## C₁₀H₈N₂ (P2₁/c), ε_[001] = +1%, uniaxial
DFT (LDA) results
computed min. direct gap: 3.134 eV

## BeHgS₄Zn₂ (R3m)
hybrid DFT (HSE06) results
computed min. direct gap: 2.128 eV
directionally averaged hole effective mass (harmonic mean): 0.556 m0